First-principles data

Task: estimate the MACE-MPA-0 (machine-learned potential) result for ordered Mo0.875W0.125 in Im-3m ([001] axis strained uniaxially by -1%).
Answer: energy relative to the unstrained cell 2.050 meV/atom and uniaxial stress, positive in tension -4.169 GPa

Task: estimate the PET-OMat-S+D3(BJ) (machine-learned potential) result for novgorodovaite (CaCH2O3Cl) (under biaxial strain of -0.5% in the (001) plane).
Answer: energy relative to the unstrained cell 0.269 meV/atom and mean in-plane stress, positive in tension -0.732 GPa